DFT results

LAK on r2SCAN geometries run on amorphous InGaZnO4 (cooled at 3 K/ps), O atom (bonded to 2 In and 2 Ga at 1.85 to 2.45 Å), defect-free, quenched sample 1 (remark: such values missed their lab check; a learned potential made the glass) finished: ¹⁷O quadrupolar coupling constant C_Q = 3.24 MHz